Simulation summary

formula	space group	system	method	remark	equilibrium activation energy Q for diffusion via Nb vacancies in the Nb-rich limit, measured from its lowest-energy site [eV]	activation energy for Nb-vacancy-mediated diffusion at equilibrium under N-rich conditions, referenced to the most stable site [eV]
tetragonal Nb₄N₃	#139	tin impurity atoms dissolved, chemical potentials bounded by the elemental phases or spontaneous vacancy formation, competing compounds not considered	PBEsol on r²SCAN geometries	the same calculation in r2SCAN missed its lab check; this route is in doubt	5.16	3.12